Calculated properties

hexagonal AcBr3 (11-20) with a cubic KBr (100) overlayer
functional: r2SCAN+rVV10 with HSE06 band edges
valence band lineup (film measured from the substrate): -0.181 eV
conduction band lineup (film measured from the substrate): 0.406 eV

film of fcc Pt (111) on rhombohedral GaF3 (0001)
functional: r2SCAN+rVV10 with HSE06 band edges
remark: this method failed a lab check: a barrier's change between two metals on one substrate
barrier height ΦBn: 3.02 eV
barrier height ΦBp: 4.74 eV

film of fcc Au (100) on cubic CdSe (100), fit 3
functional: r2SCAN+rVV10 with HSE06 band edges
remark: this method failed a lab check: a barrier's change between two metals on one substrate
barrier height ΦBn: 0.360 eV
barrier height ΦBp: 1.03 eV
experiment: Au on CdSe: Schottky barrier for electrons = 0.49 eV (300 K, n-type)

fcc Cu (111)/hexagonal BN (0001) stack
functional: r2SCAN+rVV10
shortest film–substrate distance: 3.06 angstrom
interface dipole: 1.25 eV